Computed values

| compound | case | method | remark | result |
|---|---|---|---|---|
| bare zinc-blende ZnS(110) | O atom (bonded to C, and to Zn of the surface) of intact adsorbed acetic acid, areal coverage of 0.82 per square nanometer | PBEsol ΔSCF on r2SCAN+rVV10 geometries | its lab check passed, but had no case like this | O 1s core ionization energy (relative to the vacuum level of the surface with no adsorbate, calibrated using one experimental peak) 538.06 eV |
| MnCl2(10-14) | reaction Mn(NMe2)* + Cl* → Mn vacancy + MnCl(NMe2)(g) at a top Mn atom (originally bonded to 5 Cl), 1.58 nm² cell | r2SCAN+rVV10 | not checked against measurements | desorption energy of the volatile etch product 3.12 eV |